{"formula": "Mg₂MnWO₆", "sg": "R3", "xc": "r2SCAN+U", "remark": "without LO-TO splitting", "highest phonon wavenumber at q = 0 (without LO–TO splitting) [cm^-1]": 792}
{"formula": "K₂NaAlP₂", "sg": "Ibam", "xc": "r2SCAN+rVV10", "remark": "without LO-TO splitting", "highest phonon wavenumber at q = 0 (without LO–TO splitting) [cm^-1]": 383}
{"formula": "Cr₂Ta₂O₁₁", "sg": "R3̄m", "xc": "r2SCAN+rVV10", "remark": "has imaginary modes; without LO-TO splitting", "highest phonon wavenumber at q = 0 (without LO–TO splitting) [cm^-1]": 1091}
{"formula": "LiBr·H2O", "sg": "Cmcm", "xc": "r²SCAN", "remark": "without LO-TO splitting", "highest phonon wavenumber at q = 0 (without LO–TO splitting) [cm^-1]": 3538}